Calculations on ordered KAs0.5P0.5 (No. 19) (temperature: 600, bands: hse06, carriers: electrons, doping: 19) with phonons at Γ and the response to a field (r2SCAN) yield a static permittivity entered in the AMSET transport calculation of 9.9 and an effective PO phonon energy ħω_PO of 17 meV.
Calculations on rubidium sodium niobium selenide (RbNaNb2Se4) (No. 194) with r2SCAN+rVV10 yield a calculated density of 5.79 g/cc, a formation energy ΔE_cp relative to the most competing phases of 32 meV/atom and an energy of cohesion of 4.47 eV/atom.
With HSE06+D3, we obtain for platinum aluminum telluride (PtAl2Te4) (No. 87) a calculated energy gap of 2.08 eV.
Calculations on LaAgOTe (R-3m) with r2SCAN yield an elastic shear modulus of 31 GPa and an elastic modulus of 81 GPa.
With HSE06, we obtain for RaNiO3 (R-3m) a calculated minimum vertical gap between the valence and conduction bands of 1.60 eV.
Calculations on the (10-10) surface plane of cobalt aluminum silicide (CoAl6Si2) (No. 189) (spin polarization neglected) with r2SCAN yield a surface formation energy of 0.92 J/m².
With DD-r2SCANH with spin-orbit coupling, we obtain for SrTe3O8 (P42/m) a DD-r²SCANH direct–fundamental gap difference E_g,dir − E_g of 0.04 eV.
Calculations on LiCaCuSiS4 (I-4) with r2SCAN yield a maximum electromechanical coupling coefficient k_t² of 3.7 %, a highest longitudinal piezoelectric charge constant of 12.1 pC/N, a highest longitudinal piezoelectric stress constant of 0.61 C/m2, a highest e31,f of a substrate-clamped film of 1.12 C/m2, a g_33,max of 101.5 mV m/N and a maximum energy harvesting figure of merit e31,f²/ε of 9.6 GPa.
Calculations on Ti4NbCN4 (I4/mmm) with isotropic Eliashberg theory in r2SCAN yield an isotropic Eliashberg T_c of 14.8 K.
Calculations on Sc6SbO12 (R-3) with r2SCAN, harmonic yield a maximum phonon frequency (r2SCAN) of 731 cm^-1, a lowest r2SCAN phonon frequency at zone-boundary points q = G/2 (negative if imaginary) of 48 cm^-1, a band-edge frequency ratio f_upper/f_lower of the first phononic bandgap calculated with r2SCAN (1 if no gap exists) of 1.03 and a harmonic ρc_v(298 K) from r2SCAN of 2.82 MJ/(m³·K).
Calculations on the Ir-Sn compound IrSn2 (No. 225) with r2SCAN+rVV10 yield a total magnetic moment per atom of 0.00 μ_B/atom.
Calculations on ruthenium aluminum silicide (Ru4AlSi3) (No. 123) with r2SCAN yield a calculated density of 8.59 g/cc, a formation energy ΔE_cp relative to the most competing phases of 7 meV/atom, an energy of cohesion of 6.07 eV/atom and a total DOS at the Fermi energy of 0.16 per eV per atom.
With an optimally tuned hybrid (PBE-based, with a spin-orbit correction), we obtain for In2GaSiS3 (No. 164) an excess of the minimum direct energy gap over E_g as predicted by the optimally tuned hybrid of 0.00 eV.
With r2SCAN, we obtain for Sr3Nb4O8Te (No. 11) a total magnetic moment per atom of 0.00 μ_B/atom.
Calculations on Mg3Rh4Al (Im-3m) with r2SCAN yield an atomic volume of 14.2 A^3/atom.
With HSE06, we obtain for scandium niobium oxide (ScNbO4) (No. 30) (wavelength: 193) a real part of the complex refractive index at 193 nm from HSE06 bands of 2.76 and a birefringence at 193 nm from the HSE06 band structure of 0.284.
Calculations on calcium mercury oxide (Ca4HgO5) (No. 166) (temperature: 300) with Boltzmann equation in PET-MAD, on a structure that the potential relaxed and DFT didn't yield a κ_C/(κ_P + κ_C) at 300 K (phonon BTE, ML potential) of 4.91 %, a relative contribution of four-phonon processes to the scattering of heat-carrying modes at 300 K, from the Boltzmann transport equation with a machine-learned potential of 6.1 %, a κ-weighted median phonon MFP (MLIP, BTE, 300 K) of 18.1 nm, a lattice contribution to the a-axis thermal conductivity at 300 K (MLFF + BTE) of 9.92 W/(m·K), a phononic thermal conductivity κ_ph parallel to the crystallographic b axis at 300 K from the BTE with a machine learning potential (MLP) of 9.92 W/(m·K) and a lattice thermal conductivity along the c axis at 300 K (BTE, MLIP) of 4.30 W/(m·K).
With r2SCAN, we obtain for phe-BeP2N4 a calculated density of 3.25 g/cc, a formation energy ΔE_cp relative to the most competing phases of -111 meV/atom and an energy of cohesion of 5.10 eV/atom.
Calculations on InSbTe3 (No. 160) with an optimally tuned hybrid (PBE-based) yield a tuned short-range exact-exchange mixing parameter of 19.9 % and a quadratic spread of the Wannier function used to tune the functional of 5.18 Å².
With r2SCAN, we obtain for K2GeH3 (No. 156) a total magnetic moment per atom of 0.00 μ_B/atom.
Calculations on the (110) surface plane of vanadium carbide (V2C) (No. 60) with r2SCAN yield a work function φ of 3.11 eV.
With Boltzmann equation in PET-MAD, on a structure that the potential relaxed and DFT didn't, we obtain for SrAs (P-62m) (temperature: 300, grain: 50) a κ_C/(κ_P + κ_C) at 300 K (phonon BTE, ML potential) of 6.49 %, a relative contribution of four-phonon processes to the scattering of heat-carrying modes at 300 K, from the Boltzmann transport equation with a machine-learned potential of 6.9 %, a κ-weighted median phonon MFP (MLIP, BTE, 300 K) of 21.7 nm, a lattice contribution to the a-axis thermal conductivity at 300 K (MLFF + BTE) of 3.36 W/(m·K), a phononic thermal conductivity κ_ph parallel to the crystallographic b axis at 300 K from the BTE with a machine learning potential (MLP) of 3.36 W/(m·K) and a lattice thermal conductivity along the c axis at 300 K (BTE, MLIP) of 3.56 W/(m·K).
With r2SCAN, we obtain for Ca2Nd2O3N (R-3m) an elastic shear modulus of 83 GPa and an elastic modulus of 205 GPa.
Calculations on RbBePO4 (011) (No. 33) with r2SCAN yield a surface formation energy of 0.65 J/m².